A neutral Ag vacancy (next to 4 Ag and 8 Pt) in Pt5Ag3 [Cmmm] (32-atom cell, Pt-rich) was studied in PBEsol, where its ΔE_f equals 1.2 eV.
A neutral N vacancy (site 2 of 3) in Sr2LaNbN4 [Pmn21] (32-atom cell, from the pure elements) was studied in HSE06 (remark: doubtful: it includes the strain energy of another functional's geometry), where its ΔE_f equals 3.2 eV.
Within HSE06, a neutral H interstitial in KIBr6 [P-1] (24-atom cell, from the pure elements) (remark: doubtful: it includes the strain energy of another functional's geometry) is found to have a ΔE_f of 0.5 eV.
A neutral aluminum-site vacancy (V_Al) in Al1 B1 N2 [R3m, no. 160] (64-atom cell, from the pure elements) was studied in LDA (remark: doubtful: it includes the strain energy of another functional's geometry), where its ΔE_f equals 8.6 eV.
Within HSE06, a neutral indium-site vacancy (V_In) (next to 3 As and 1 P) in As5 Ga3 In5 P3 [Pmm2, no. 25] (32-atom cell, from the pure elements) (remark: doubtful: it includes the strain energy of another functional's geometry) is found to have a ΔE_f of 4.4 eV.
Within r2SCAN+D3(BJ)-ATM, neutral oxygen in an interstitial position (O_i) in Ag1 S2 [P2/c, no. 13] (24-atom cell, S-rich) is found to have a ΔE_f of -0.8 eV.
Within PBEsol, a neutral platinum-site vacancy (V_Pt) (next to 8 Pt, 2 Ti and 2 Y) in Pt6 Ti1 Y1 [P4/mmm, no. 123] (32-atom cell, from the pure elements) is found to have a ΔE_f of 2.2 eV.
A neutral germanium-site vacancy (V_Ge) (site 4 of 4) in Ge4 Sn1 [C2/m, no. 12] (30-atom cell, Sn-rich) was studied in PET-MAD-S 1.6 (machine-learned potential), where its ΔE_f equals 2.8 eV.
Within PBEsol, a neutral cobalt-site vacancy (V_Co) in Al3 Co2 Ru1 [P4/mmm, no. 123] (24-atom cell, from the pure elements) is found to have a ΔE_f of 1.5 eV.
Within r2SCAN, a neutral zirconium-site vacancy (V_Zr) in Hf1 N2 Zr1 [P-6m2, no. 187] (48-atom cell, from the pure elements) is found to have a ΔE_f of 3.9 eV.
A neutral Sn vacancy in BaCaSn2O6 [Pmn21] (40-atom cell, from the pure elements) was studied in optB88-vdW (remark: doubtful: it includes the strain energy of another functional's geometry), where its ΔE_f equals 9.6 eV.
Within vdW-DF2, a neutral nickel-site vacancy (v_Ni) (site 4 of 7) in Ni13 V2 [P-1, no. 2] (30-atom cell, Ni-rich) (remark: doubtful: it includes the strain energy of another functional's geometry) is found to have a ΔE_f of 0.4 eV.
Within LAK, a neutral V vacancy in NbVW2 [F-43m] (32-atom cell, from the pure elements) (remark: doubtful: it includes the strain energy of another functional's geometry) is found to have a ΔE_f of 2.9 eV.
A neutral aluminum-site vacancy (V_Al) (site 1 of 2) in Al1 As4 Ga3 [R3m, no. 160] (48-atom cell, from the pure elements) was studied in PBEsol (remark: doubtful), where its ΔE_f equals 3.6 eV.
A neutral Ge interstitial in Cd4GeSiO8 [P2/m] (28-atom cell, from the pure elements) was studied in mBEEF (remark: doubtful: it includes the strain energy of another functional's geometry), where its ΔE_f equals 5.4 eV.
Within r2SCAN, neutral lithium in an interstitial position (Li_i) in NaCl-type SnSe (32-atom cell, Sn-rich) (remark: doubtful) is found to have a ΔE_f of -0.6 eV.
Within PET-OMAD-S (machine-learned potential), a neutral tungsten-site vacancy (v_W) (4-fold site) in S5 Te3 V2 W2 [Pm, no. 6] (24-atom cell, from the pure elements) (remark: doubtful: it includes the strain energy of another functional's geometry) is found to have a ΔE_f of 3.8 eV.
A neutral aluminum-site vacancy (V_Al) in Al1 F6 Fe1 [P-31c, no. 163] (48-atom cell, from the pure elements) was studied in r2SCAN+rVV10 (remark: doubtful: it includes the strain energy of another functional's geometry), where its ΔE_f equals 16.0 eV.
A neutral tungsten-on-titanium antisite (W_Ti) in O8 Ti2 V1 W1 [Cmmm, no. 65] (24-atom cell, from the pure elements) was studied in mBEEF (remark: not the ground state; doubtful: it includes the strain energy of another functional's geometry), where its ΔE_f equals 4.6 eV.
Within r2SCAN+rVV10, a neutral Hf vacancy (site 2 of 2) in Hf3ZrCo4 [R-3m] (32-atom cell, from the pure elements) (remark: doubtful: it includes the strain energy of another functional's geometry) is found to have a ΔE_f of 3.4 eV.
Within r2SCAN+rVV10, a neutral phosphorus-site vacancy (V_P) (site 2 of 2) in As5 Ga8 P3 [P2, no. 3] (32-atom cell, from the pure elements) (remark: doubtful: it includes the strain energy of another functional's geometry) is found to have a ΔE_f of 3.9 eV.
Within WC, a neutral gallium-on-chromium antisite (Ga_Cr) in Cr1 Ga3 [P42/mnm, no. 136] (32-atom cell, Ga-rich) (remark: doubtful: it includes the strain energy of another functional's geometry) is found to have a ΔE_f of 1.4 eV.
Within LAK, a neutral silicon-site vacancy (V_Si) (site 1 of 2) in Ge1 O8 Si2 Sn1 [P2, no. 3] (24-atom cell, from the pure elements) (remark: doubtful: it includes the strain energy of another functional's geometry) is found to have a ΔE_f of 14.2 eV.
Within vdW-DF-cx, a neutral Al-on-P antisite (site 4 of 4) in In5AlP4As2 [Pm] (24-atom cell, from the pure elements) (remark: doubtful: it includes the strain energy of another functional's geometry) is found to have a ΔE_f of 2.7 eV.